Computed values

When the Rh_Ru defect in cubic ruthenium aluminide (Pm-3m) is calculated with RPBE on r2SCAN geometries (remark: not checked against measurements), the heat of solution of rhodium (references: bulk Rh and bulk Ru) is -1.00 eV.
We ran optB86b-vdW on r2SCAN geometries on the Zr_Hf defect in cubic hafnium nitride (Fm-3m) (chemical potentials bounded by the elemental phases or spontaneous vacancy formation, competing compounds not considered) (remark: not checked against measurements) and found that its dissolution energy of Zr from bulk Zr (Hf-rich) is -0.50 eV and its dissolution energy of Zr from bulk Zr (N-rich) is -2.16 eV.
When sulfur trapped by the aluminum vacancy in tetragonal Al3Ru2 (I4/mmm) (lowest-energy Al site, S coordinated by 4 Ru and 5 Al, vacancy formation energy included, S from H2S releasing H2, Al referenced to the pure element) is calculated with PBEsol on rescaled r2SCAN geometries (remark: not checked against measurements), the E_sol (no ZPE) is 0.48 eV and the dissolution energy with r2SCAN zero-point correction is 0.40 eV.
When one NH3 molecule in GeO2 (amorphous) (most stable site in a single supercell, center 2.54 Å from the nearest unperturbed host atom, shortest guest–host distance d(H–O) = 1.79 Å) is calculated with rev-vdW-DF2 on r2SCAN+rVV10 geometries (remark: not checked against measurements; a learned potential made the glass), the incorporation energy relative to the isolated gas species (negative if bound) is -1.36 eV.
When Be on N's site in Ta2N (P-31m) (the lowest of the inequivalent sites) is calculated with optB86b-vdW on r2SCAN geometries (remark: not checked against measurements), the Be impurity formation energy, referenced to bulk Be and N2 is 4.00 eV.
We ran r2SCAN+rVV10 on rescaled r2SCAN geometries on chlorine trapped by the aluminum vacancy in tetragonal titanium aluminide (P4/mmm) (Cl coordination: 4 Ti + 4 Al, vacancy E_f included, Cl ref.: HCl with H2 evolved, Al ref.: pure element) (remark: not checked against measurements; run without spin, though r2SCAN would give the crystal moments) and found that its E_sol (no ZPE) is 2.50 eV and its dissolution energy with r2SCAN zero-point correction is 2.49 eV.
When the Ir_Si defect in orthorhombic titanium monosilicide (Pnma) (chemical potentials bounded by the elemental phases or spontaneous vacancy formation, competing compounds not considered) is calculated with RPBE on r2SCAN geometries (remark: not checked against measurements), the dissolution energy of Ir from bulk Ir (Ti-rich) is -0.82 eV and the dissolution energy of Ir from bulk Ir (Si-rich) is 0.66 eV.
We ran PBEsol on r2SCAN geometries on the Ti_Si defect in cubic trimolybdenum silicide (Pm-3n) (chemical potentials bounded by the elemental phases or spontaneous vacancy formation, competing compounds not considered) (remark: not checked against measurements) and found that its dissolution energy of Ti from bulk Ti (Mo-rich) is -0.06 eV and its dissolution energy of Ti from bulk Ti (Si-rich) is 1.42 eV.
When the Pd_N defect in cubic zirconium nitride (Fm-3m) is calculated with RPBE on r2SCAN geometries (remark: not checked against measurements), the Pd impurity formation energy, referenced to bulk Pd and N2 is 5.26 eV.
When N at a vacancy trap site in cubic tantalum (Im-3m) (N neighboring 6 Ta, incl. vacancy formation, μ_N from NH3 with H2 as product) is calculated with r2SCAN+rVV10 on rescaled r2SCAN geometries (remark: not checked against measurements), the E_sol (no ZPE) is 0.78 eV and the dissolution energy with r2SCAN zero-point correction is 0.36 eV.
When the Sb_i defect in hexagonal niobium disilicide (P6222) is calculated with optB86b-vdW on r2SCAN geometries (remark: not checked against measurements; it pushes an atom of Si off its site), the solution energy of Sb relative to bulk Sb is 4.40 eV.
We ran optB86b-vdW on r2SCAN geometries on interstitial Rh in MoC (P-6m2) (remark: not checked against measurements; it pushes an atom of C off its site) and found that its solution energy of Rh relative to bulk Rh is 8.86 eV.